## CsRb2Ir3S6 [Cm], +1% biaxial strain in the (001) plane
DFT-PBEsol results
calculated VBM–CBM gap: 1.19 eV

## tetragonal strontium manganese carbide SrMn2C2 [I4/mmm]
HISS results
net magnetic moment μ: 0.93 μB per atom

## monoclinic indium aluminum gallium selenide InAlGa2Se6 [Cm]
DFT-HSE06 results
remark: without LO-TO splitting
highest Γ-point phonon frequency: 313 cm-1

## tetragonal cesium strontium chloride Cs2SrCl4 [I4/mmm]
PBEsol+D3 results
lowest zone-centre optic mode frequency (negative when imaginary): 35.70 cm-1

## tetragonal RbCsTeF4Br2 [I-4m2]
DFT-HSE06 results
calculated VBM–CBM gap: 3.30 eV

## Nb3W2Mo4 [P-3m1]
DFT-r2SCAN results
volume: 16.4 A^3/atom

## In4S4TeSe [Imm2]
DFT-r2SCAN results
unit cell dimension a: 7.429 Å
lattice constant b: 7.600 Å
c-axis lattice parameter: 11.25 Å
volumetric mass density: 4.153 g cm⁻³
mean nearest-neighbour (NN) spacing: 2.511 Å

## cubic intermetallic Ta2MoAu [Fm-3m]
DFT (LDA) results
volume: 16.5 A^3/atom

## trigonal AlHgSF [P3m1]
DFT-r2SCAN results
CBM effective mass: 0.43 m0

## half-Heusler PtMgSb [F-43m], ε_biax = -1% in the (110) plane
DFT-r2SCAN results
remark: without LO-TO splitting
highest Γ-point phonon frequency: 249 cm-1

## BaPtZn [P63/mmc], +1% uniaxial strain along [11-20]
vdW-DF-cx results
mean density of states in a window of roughly ±0.2 eV centred on EF: 0.440 states/eV per atom

## monoclinic intermetallic NbZn [P21/m], keeping the MoZn lattice
optB88-vdW results
remark: doubtful
mean Fermi speed: 3.723 10⁵ m/s